With HISS, we obtain for a 2D slab of La2SeF2Cl2 (space group R-3m, No. 166) (1 layer) an electron effective mass m* of 0.47 m_e.
Calculations on LiCd2GaTe4 (space group I-42m, No. 121) with TASK (remark: doubtful) yield an electron effective mass m* of 0.24 m_e.